| Crystal | System | Functional | Remark | Segregation energy to the first (top) atomic layer from the 9th (negative = energetically favored) [eV] | E_seg, 9th → 3rd layer, between dimer rows (negative if favorable) [eV] | E_seg(9→4), inter-row site, negative = favourable [eV] | ΔE(9→6), negative when favorable [eV] |
|---|---|---|---|---|---|---|---|
| clean strained Si(001)-(2×1), ε_∥ = −1.5% | neutral Al atom on Si's site, 2.29 nm² supercell | r2SCAN+rVV10 | this method missed its lab check; may include the trapping of the dopant's carrier | -1.27 | -0.44 | -0.23 | -0.05 |